With LDA, we obtain for MnCuCdAl [#99] a magnetic moment of 0.70 μB per atom.

Calculations on In3GaAlP5 [R3m] with PET-OMat-S (machine-learned potential) yield a C<sub>44</sub> of 31.95 GPa, a Poisson's ratio ν<sub>H</sub> in the Hill approximation of 0.267 and a Vickers hardness predicted by an empirical model of 5.437 GPa.

With r2SCAN, we obtain for CaSbAsO6 [P312] a harmonic average of the effective mass of holes over crystal directions of 3.573 mₑ and an energy of mixing ΔE<sub>mix</sub> (reference states: CaSb<sub>2</sub>O<sub>6</sub> and CaAs<sub>2</sub>O<sub>6</sub>, both in space group P-31m) of 17.15 meV atom⁻¹.

Calculations on an isolated sheet of Mo<sub>2</sub>WS<sub>3</sub>Te<sub>3</sub> with PBE yield a mean in-plane stiffness (2D Young's modulus) of 102.9 N/m.

With PBE, we obtain for a (101) film of PdPt (about 11 Å thick ({111} on the underlying cubic axes), with Au for the outermost Pd) a vacuum work function of 5.49 eV.

Calculations on Mg substituting for Zn (next to 8 Al and 4 Zn) in Zn3Al5 [P2/m] (1 in 12) with PET-OMat-S (machine-learned potential) yield a substitutional energy of -0.07 eV.

With PBEsol, we obtain for ordered KMgSb<sub>0.75</sub>As<sub>0.25</sub> [#107] (remark: doubtful) a static k value of 12.8.

Calculations on the (11-20) surface of Mg<sub>3</sub>P<sub>2</sub> [#164] (film thickness 8.3 Å) with PBEsol yield a mean nearest-neighbor separation of 2.544 angstrom, an extent of the slab's atomic coordinates along the surface normal of 6.385 angstrom and a separation of the closest pair of atoms of 2.502 angstrom.

Calculations on Sb [C2/m] (under -1% of biaxial strain in the (10-10) plane) with PBE yield a lattice constant a of 7.645 angstrom, a length of lattice vector b of 4.335 angstrom and a unit-cell edge length c of 4.586 angstrom.

With HSE06@PBE, we obtain for the (010) surface of MgZn<sub>2</sub>O<sub>3</sub> [#44] (film thickness 9.8 Å) an E<sub>vac</sub> − E<sub>VBM</sub> of 7.63 eV.

Calculations on the (010) surface of PbTe [#194] (film thickness 11.6 Å) with HSE06 yield a calculated lowest direct bandgap of 0.788 eV. Measurements on bulk PbTe (rocksalt, Fm-3m) find a smallest direct gap of 0.32 eV (300 K).

Calculations on an isolated sheet of W<sub>3</sub>Se<sub>4</sub>S<sub>2</sub> with r2SCAN yield a mean nearest-neighbor separation of 2.464 angstrom, a thickness d from the bottommost to the topmost atom of 3.426 angstrom, a lattice constant a of 5.661 angstrom, a mean interatomic distance between sulfur and its 3 nearest neighbouring atoms of 2.405 angstrom and a mean interatomic distance between selenium and its 3 nearest neighbouring atoms of 2.539 angstrom.